Simulation summary

Formula & Case & Theory & Remark & Result \\
\hline
non-crystalline AlF$_{3}$ & ligand transfer F* + SiHCl(CH3)2 → Cl* + SiHF(CH3)2, which hands Cl to a top Al atom (originally bonded to 5 F), 1.39 nm² surface cell & r2SCAN+rVV10 & not checked against measurements; one site of one small amorphous model & most strongly bound state energy found, relative to the isolated reactants -1.57 eV; E(separated products) − E(most strongly bound state found) 1.51 eV \\
ZnF2(110) with one added ZnF2 unit & ligand transfer F* + SiHCl(CH3)2 → Cl* + SiHF(CH3)2, which hands Cl to the added Zn atom (originally bonded to 5 F), 1.65 nm² cell & ωB97M-V//r2SCAN+rVV10 & not checked against measurements & most strongly bound state energy found, relative to the isolated reactants -1.69 eV \\
amorphous GaF3 & ligand transfer F* + Sn(acac)2 → acac* + SnF(acac), which hands acac to a top Ga atom (originally bonded to 5 F), 1.39 nm² cell & RPBE//r2SCAN+rVV10 & not checked against measurements; one site of one small amorphous model & most strongly bound state energy found, relative to the isolated reactants -1.26 eV; E(separated products) − E(most strongly bound state found) 0.37 eV \\
LaF$_{3}$(0001) slab & ligand transfer F* + HBr → Br* + HF, which hands Br to a top La atom (originally bonded to 9 F), 1.33 nm² surface cell & HSE06-D3(BJ)//r2SCAN+rVV10 & not checked against measurements & most strongly bound state energy found, relative to the isolated reactants -1.21 eV; E(separated products) − E(most strongly bound state found) 0.79 eV \\